## ordered PdSi2.5Ge0.5P2 (P1), -3% strain applied along the [010] axis
PBEsol results
strain energy: 8.275 meV/atom
σ_uniaxial (tensile > 0): -5.156 GPa

## PdTe5 (C2/m), +2% biaxial (001) strain at constant perpendicular cell length
PET-OMat-S (machine-learned potential) results
strain energy: 5.493 meV/atom
⟨σ∥⟩ (tension positive): 1.399 GPa

## YTi2N3 (I4/mmm), +2% biaxial strain in the (001) plane, other dimensions held
PET-OMat-S (machine-learned potential) results
strain energy: 13.20 meV/atom
⟨σ∥⟩ (tension positive): 8.792 GPa

## HfTa (Pm-3m), (001) biaxial strain, ε = -1.5%
HSE06 results
remark: doubtful
strain energy: -9.299 meV/atom

## Ge2IrRhSr (I-4m2), +1.5% biaxial (110) strain at constant perpendicular cell length
PET-MAD-S 1.6 (machine-learned potential) results
strain energy: 5.178 meV/atom
⟨σ∥⟩ (tension positive): 2.787 GPa

## Pb2FeTaO6 (P4/mmm), -3.6% biaxial strain in the (110) plane
PBEsol results
remark: not the ground state; doubtful
strain energy: 22.83 meV/atom
⟨σ∥⟩ (tension positive): -8.361 GPa

## ordered Ga0.6Al0.4As (I-4m2), (001) biaxial strain, ε = -2%
GFN1-xTB (tight binding) results
strain energy: 4.857 meV/atom
⟨σ∥⟩ (tension positive): -1.746 GPa

## AcLi2NaP2 (P-3m1), uniaxial [0001] strain of +1.6%, laterally clamped
r2SCAN results
remark: doubtful: the cell may not be fully relaxed
strain energy: 1.338 meV/atom
σ_uniaxial (tensile > 0): 1.373 GPa

## FeNi5 (P4/mmm), (001) biaxial strain, ε = +2%
PET-OMat-S (machine-learned potential) results
strain energy: 5.689 meV/atom
⟨σ∥⟩ (tension positive): 3.964 GPa

## F6NaTa (P4_2/mcm), under +2.25% shear between [001] and [110]
PET-MAD-S 1.6 (machine-learned potential) results
strain energy: 0.028 meV/atom
shear stress: 0.025 GPa

## H6SeSBr2 (R3m), +0.5% biaxial strain in the (0001) plane
MACE-MPA-0+D3(BJ) (machine-learned potential) results
strain energy: 0.060 meV/atom
⟨σ∥⟩ (tension positive): 0.108 GPa

## ordered BaHf0.5Zr0.5F6 (C222), (100) biaxial strain, ε = +1.5%
PBEsol results
strain energy: 2.835 meV/atom
⟨σ∥⟩ (tension positive): 2.584 GPa

## ordered Hg0.8Zn0.2Se0.2Te0.8 (R3m), -0.5% strain applied along the [0001] axis
PBEsol results
strain energy: 0.155 meV/atom
σ_uniaxial (tensile > 0): -0.290 GPa

## La3Ni2Sn7 (Cmmm), -2.4% uniaxial strain along [010]
SevenNet-0 (machine-learned potential) results
strain energy: 2.526 meV/atom
σ_uniaxial (tensile > 0): -1.338 GPa

## HfO6V3 (R-3), (0001) biaxial strain, ε = -1.6%
r2SCAN results
strain energy: 5.808 meV/atom
⟨σ∥⟩ (tension positive): -4.643 GPa

## ordered In0.6Ga0.4Sb (I-4m2), under +3% shear between [110] and [001]
r2SCAN results
strain energy: 2.992 meV/atom
shear stress: 0.983 GPa

## Cl6In2KTi (R3), -1% strain applied along the [1-100] axis
PET-OMat-S (machine-learned potential) results
strain energy: 0.030 meV/atom
σ_uniaxial (tensile > 0): -0.056 GPa

## IrSn2 (Fm-3m), (110) biaxial strain, ε = -1.5%
PET-MAD-S 1.6 (machine-learned potential) results
strain energy: 4.587 meV/atom
⟨σ∥⟩ (tension positive): -2.349 GPa

## Cu2LuO4 (I4_1/a), +1% strain applied along the [001] axis
SevenNet-l3i5 (machine-learned potential) results
strain energy: 0.945 meV/atom
σ_uniaxial (tensile > 0): 2.826 GPa

## CaSb (P6_3/mmc), (0001) biaxial strain, ε = +3%
r2SCAN results
remark: doubtful: the k-mesh, or the interpolation on it, may be too coarse
strain energy: 14.69 meV/atom
⟨σ∥⟩ (tension positive): 2.036 GPa

## SrCaZnP2 (Cmc21), -2% biaxial strain in the (001) plane
r2SCAN results
strain energy: 7.163 meV/atom
⟨σ∥⟩ (tension positive): -2.469 GPa

## GeO5Sc2 (C2/c), +2% strain applied along the [010] axis
rigid-ion Morse (force field) results
strain energy: 2.892 meV/atom
σ_uniaxial (tensile > 0): 3.618 GPa

## Bi4InSe7 (P-3m1), (0001) biaxial strain, ε = -2%
r2SCAN+rVV10 results
strain energy: 4.188 meV/atom
⟨σ∥⟩ (tension positive): -1.399 GPa

## AuO2Y (P6_3/mmc), +1.5% strain applied along the [11-20] axis
PET-OMAD-S+D3(BJ) (machine-learned potential) results
strain energy: 1.574 meV/atom
σ_uniaxial (tensile > 0): 2.067 GPa

## CoMn3Ni4 (P4/mmm), (001) biaxial strain, ε = +1.5%
PBEsol results
remark: doubtful
strain energy: 3.248 meV/atom

## Bi2Se (P-3m1), under +1.5% shear between [11-20] and [1-100]
PET-OMat-S+D3(BJ) (machine-learned potential) results
strain energy: 0.313 meV/atom
shear stress: 0.240 GPa

## S3Se3TiZr2 (R3), +1% strain applied along the [11-20] axis
rev-vdW-DF2 results
strain energy: 0.772 meV/atom
σ_uniaxial (tensile > 0): 1.123 GPa

## Mg3Pb4S7 (R-3m), under +2.25% shear between [1-100] and [0001]
r2SCAN results
strain energy: 1.688 meV/atom
shear stress: 1.057 GPa

## RhV (Cmmm), -3% biaxial (001) strain at constant perpendicular cell length
PET-OMat-S (machine-learned potential) results
strain energy: 42.70 meV/atom
⟨σ∥⟩ (tension positive): -18.09 GPa

## As2K2Sn (Ibam), uniaxial [010] strain of +1.6%, laterally clamped
r2SCAN results
strain energy: 0.901 meV/atom
σ_uniaxial (tensile > 0): 0.556 GPa

## Ba2H3N3Sr4 (C2/m), +1.5% biaxial (010) strain at constant perpendicular cell length
r2SCAN results
strain energy: 2.481 meV/atom
⟨σ∥⟩ (tension positive): 1.243 GPa

## PtSiZr (Pnma), +2.4% strain applied along the [100] axis
PBEsol results
strain energy: 6.433 meV/atom
σ_uniaxial (tensile > 0): 5.282 GPa